DFT results

non-crystalline In-Zn oxide of metal composition In:Zn = 1:5, O atom (neighbours Zn at 1.94 Å (which has 4 O), Zn at 1.94 Å (4 O), Zn at 2.10 Å (5 O), In at 2.23 Å (6 O)), quenched, defect-free, sample ID 3, 1 eV broadening applied, energy calibrant: measured ZnO peak
functional: r2SCAN with half a core hole
remark: such values missed their lab check; a learned potential made the glass
onset of the O K-edge absorption (where the cross-section reaches 0.25 Mb): 531.99 eV
centroid of the O K-edge absorption (over 528 to 548 eV): 538.65 eV
peak energy of the O K-edge absorption (1st of 3 peaks): 534.6 eV
peak energy of the O K-edge absorption (2nd of 3 peaks): 537.1 eV
peak energy of the O K-edge absorption (3rd of 3 peaks): 543.2 eV